Calculated properties

* In2AlGaSSe3 [Cm]: HSE06+D3 mean Ga–neighbor distance (4 nearest neighbors) 2.486 Å, mean Al–neighbor distance (4 nearest neighbors) 2.436 Å
* InGaAl2P2Sb2 [Pm]: HSE06 mean Ga–neighbor distance (4 nearest neighbors) 2.568 Å, mean In–neighbor distance (4 nearest neighbors) 2.669 Å
* AlGa3Se2S2 [Pm]: HSE06+D3 mean Ga–neighbor distance (4 nearest neighbors) 2.420 Å, mean Al–neighbor distance (4 nearest neighbors) 2.383 Å
* In2Ga2TeSeS2 [Cm]: r²SCAN+D3(BJ) mean Ga–neighbor distance (4 nearest neighbors) 2.501 Å, mean In–neighbor distance (4 nearest neighbors) 2.620 Å
* GaBN2 [Cm]: r2SCAN mean Ga–neighbor distance (4 nearest neighbors) 1.892 Å, mean B–neighbor distance (4 nearest neighbors) 1.660 Å
* Ag3In2GaTe6 [C2]: r2SCAN mean Ga–neighbor distance (4 nearest neighbors) 2.659 Å, mean In–neighbor distance (4 nearest neighbors) 2.833 Å
* Ba2GaTe4 [P2_1/m]: r2SCAN mean Ga–neighbor distance (4 nearest neighbors) 2.632 Å
* Ga4AlAs2Sb3 [Cm]: r2SCAN mean Ga–neighbor distance (4 nearest neighbors) 2.579 Å
* AlGaSeS [Pm]: HSE06+D3 mean Ga–neighbor distance (4 nearest neighbors) 2.444 Å, mean Al–neighbor distance (4 nearest neighbors) 2.388 Å
* Ga2ScAsS3 [Cm]: r2SCAN mean Ga–neighbor distance (4 nearest neighbors) 2.366 Å
* AlGa3N2PAs [Cm]: r2SCAN mean Ga–neighbor distance (4 nearest neighbors) 2.194 Å, mean Al–neighbor distance (4 nearest neighbors) 2.144 Å
* Li2AlGaI8 [C2]: r2SCAN mean Ga–neighbor distance (4 nearest neighbors) 2.572 Å, mean Al–neighbor distance (4 nearest neighbors) 2.557 Å
* InGa2P2Sb [Cm]: r2SCAN mean Ga–neighbor distance (4 nearest neighbors) 2.492 Å
* ScGa5N6 [Cm]: r2SCAN mean Ga–neighbor distance (4 nearest neighbors) 1.958 Å, mean Sc–neighbor distance (4 nearest neighbors) 2.069 Å
* In3GaAlP5 [Cm]: r2SCAN mean Ga–neighbor distance (4 nearest neighbors) 2.387 Å, mean In–neighbor distance (4 nearest neighbors) 2.545 Å
* Al3GaTeSe2S [Pm]: r²SCAN+D3(BJ) mean Ga–neighbor distance (4 nearest neighbors) 2.522 Å, mean Al–neighbor distance (4 nearest neighbors) 2.469 Å
* SrAlGaPo4 [I222]: r2SCAN mean Ga–neighbor distance (4 nearest neighbors) 2.747 Å
* SrAlGaTe4 [I222]: r2SCAN mean Ga–neighbor distance (4 nearest neighbors) 2.641 Å
* InGa3As2Sb2 [Pm]: r2SCAN mean Ga–neighbor distance (4 nearest neighbors) 2.571 Å
* AlGa3GeAs2Se [Cm]: HSE06 mean Ga–neighbor distance (4 nearest neighbors) 2.485 Å, mean Al–neighbor distance (4 nearest neighbors) 2.469 Å
* In2AlGaSe4 [C2]: HSE06 mean Ga–neighbor distance (4 nearest neighbors) 2.426 Å, mean Al–neighbor distance (4 nearest neighbors) 2.405 Å
* Ba2AlGa3O8 [P1]: r2SCAN mean Ga–neighbor distance (4 nearest neighbors) 1.837 Å
* Sr2AlGa3S4Se4 [Pm]: r2SCAN mean Ga–neighbor distance (4 nearest neighbors) 2.357 Å, mean Al–neighbor distance (4 nearest neighbors) 2.338 Å
* InGaSSe2 [Cc]: r2SCAN mean Ga–neighbor distance (4 nearest neighbors) 2.392 Å
* Ba2Al3GaSe8 [Pm]: r2SCAN mean Ga–neighbor distance (4 nearest neighbors) 2.422 Å, mean Al–neighbor distance (4 nearest neighbors) 2.403 Å
* In3AlGaSb5 [Cm]: r2SCAN mean Ga–neighbor distance (4 nearest neighbors) 2.681 Å, mean Al–neighbor distance (4 nearest neighbors) 2.690 Å
* AlGa3GeSb2Te [Cm]: HSE06 mean Ga–neighbor distance (4 nearest neighbors) 2.634 Å, mean Al–neighbor distance (4 nearest neighbors) 2.630 Å
* InGa2AlAs4 [Amm2]: HSE06 mean Ga–neighbor distance (4 nearest neighbors) 2.478 Å